Calculated properties

The (110) face of nickel ditelluride (NiTe2) (Fd-3m, cubic) (no spin) was studied in r²SCAN+rVV10, where its surface energy equals 0.63 J/m2.
The (311) surface of VCrMn4Co6B6 (Pmm2) was studied in r²SCAN, where its surface energy equals 2.79 J/m2.